First-principles data

GaF3(01-12) with one added GaF3 unit, reaction Ga(C2H5)* + 2 F* → GaF2(C2H5)(g) at the added Ga atom (originally bonded to 6 F), 2.01 nm² cell by rev-vdW-DF2//r2SCAN+rVV10 (remark: not checked against measurements) -> desorption energy (E_des) of the etch product 2.33 eV
fluorinated monoclinic ZrO2(-111) surface at a F coverage of 18.0 nm⁻², reaction Zr(py)* + 4 F* → Zr vacancy + ZrF4(py)(g) (py = pyridine) at a top Zr atom (originally bonded to 6 F; already out on the surface, 6.4 Å from its lattice site), surface: rebuilt, cell area: 1.33 nm² by rev-vdW-DF2//r2SCAN+rVV10 (remark: not checked against measurements; includes a rearrangement of the surface; the surface has many rebuilt forms, and lower ones may exist; the surface is metastable, as it has a lower form) -> desorption energy (E_des) of the etch product 2.51 eV
NiCl2(10-14), reaction Ni(acnac)2* → Ni vacancy + Ni(acnac)2(g) (acnac = 4-iminopent-2-en-2-olate) at a top Ni atom (originally bonded to 5 Cl), 1.44 nm² cell by r2SCAN+rVV10 (remark: not checked against measurements) -> desorption energy (E_des) of the etch product 2.26 eV
FeF3(01-12) at its fivefold site, reaction Fe(hfac)* + 2 F* → Fe vacancy + FeF2(hfac)(g) at a top Fe atom (originally bonded to 5 F), 1.33 nm² cell by r2SCAN+rVV10 (remark: not checked against measurements) -> desorption energy (E_des) of the etch product 4.98 eV